C$_2$H$_7$N$_3$O$_2$ in P$\bar{1}$; r²SCAN (remark: doubtful); hole mass (harmonic mean over directions) 3.455 m_e
MgNbVO$_6$ in Cm; r²SCAN; hole mass (harmonic mean over directions) 2.064 m_e